First-principles data

monoclinic CdZn4Te5 (No. 8) by evGW0@r2SCAN → computed widest gap near the Fermi level 2.214 eV, computed gap between filled and empty levels 2.214 eV
HfPd3Te7Se (P3m1), P substituting for Te (site 2 of 7), 1 in 21 by r2SCAN+rVV10 → density of states within about 0.4 eV of the Fermi level 0.413 states/eV per atom